We ran DD-RSH-CAM on Pt_Al in corundum (Al2O3) and found that its distance from the Pt atom to its nearest neighbour, Al (charge -5) is 2.25 Å and its displacement of the Pt atom from the lattice site (charge -5) is 1.13 Å.